Simulation summary

According to MACE-MPA-0+D3(BJ) (machine-learned potential), CrH6K2Na (space group Fm-3m) has a v_L (polycrystal) of 5.159 km/s, a v_t (polycrystal) of 3.257 km/s and a Debye temperature from elastic constants of 453.9 K.

At the HSE12s level, the (001) surface of YNiAu (space group P21/c) (13.7 Å film) shows a calculated E_gap of 0.00 eV.

According to optB86b-vdW, Ni3Ti-type Pt3Ti (remark: doubtful: the average over energy may be far from the value at the Fermi level itself, and can even change the other way) has a density of electronic states g(E) within roughly 0.4 eV on either side of the Fermi level of 0.598 states/eV per atom.

According to HSE06, a neutral Ga vacancy defect in GaTi2 (space group I4/mmm) (Ga-rich limit, 27-atom supercell) (remark: doubtful: it includes the strain energy of another functional's geometry) has a ΔE_f of 1.86 eV.

At the PBEsol level, a neutral Co-on-Hf antisite in YHfCo4 (space group F-43m) (24-atom cell, from the pure elements) shows a ΔE_f of 1.47 eV.

According to LDA, a 2D slab of AlPS4 (space group C2/m) (number of layers: 2) has an ionization potential of 6.31 eV.

According to r2SCAN+D3(BJ), S substituting for N in Hf2CN (space group I41/amd) (1 in 8) (remark: doubtful: it includes the strain energy of another functional's geometry) has a substitution energy of 2.26 eV.

According to BEEF-vdW, the (100) surface of YRhBi2 (space group P4/nmm) (6.8 Å film) (remark: doubtful: it includes the strain energy of another functional's geometry) has a surface energy γ of 0.70 J m-2.

According to PBEsol, InSe2Y (space group R-3m) has a volume per atom of 27.2 Å³/atom.

At the r2SCAN+rVV10 level, neutral antisite Te on the S sublattice (next to 3 Hf) in HfS2SnTe2 (space group P3m1) (simulation box of 24 atoms) shows a density of electronic states g(E) within roughly 0.4 eV on either side of the Fermi level of 0.197 states/eV per atom.

At the PBEsol level, AlAuCaMg (space group C2/m) shows a ΔH_f of -0.55 eV atom⁻¹.

At the r2SCAN level, Cu2GaInSe4 (space group I-4) shows a K_0 of 27 GPa.